Within DFT-r2SCAN, SnGeS2 (Pmm2) is found to have a volume per atom of 23.2 Å3/atom.
Within DFT-r2SCAN, Pd2Pt3Cu3 (C2/m) is found to have a volume per atom of 13.9 Å3/atom.